Experimentally, CaWO4 (I41/a) has a formation enthalpy of -392.5 kcal/mol, or -2.837 eV/atom (298 K). DFT (LDA) gives scheelite calcium tungstate (remark: doubtful: it includes the strain energy of another functional's geometry) an E_form of -2.96 eV per atom.
RPA@r2SCAN gives Li6AsO5I [F-43m, no. 216] an E_form of -2.03 eV per atom.
PET-OMat-S (machine-learned potential) predicts that BeCdSe2 [Pmc21, no. 26] has an E_form of -0.66 eV per atom.
hybrid DFT (HSE06) predicts that SnGe3S4 [P3m1, no. 156] (remark: doubtful: it includes the strain energy of another functional's geometry) has an E_form of -0.20 eV per atom.
DFT (PBEsol) predicts that Y2RuFeZn [Imm2, no. 44] has an E_form of -0.21 eV per atom.
DFT (r2SCAN) gives CaLa2TiO6 [R-3, no. 148] an E_form of -3.56 eV per atom.
hybrid DFT (HSE06) gives CsRbAg2Se2 [P4mm, no. 99] (remark: doubtful: it includes the strain energy of another functional's geometry) an E_form of -0.75 eV per atom.
hybrid DFT (HSE06) predicts that ZrCoZn [Cmcm, no. 63] has an E_form of -0.15 eV per atom.
r2SCAN+rVV10 predicts that Rh10NiPt [I4/mmm, no. 139] has an E_form of 0.00 eV per atom.
DFT (LDA) gives In3AlP2Sb2 [Cmm2, no. 35] an E_form of -0.17 eV per atom.
DFT (r2SCAN) predicts that MgInGaTe4 [I-4, no. 82] has an E_form of -0.62 eV per atom.
DFT (LDA) predicts that C3Si [Pmma] has an E_form of 0.42 eV per atom.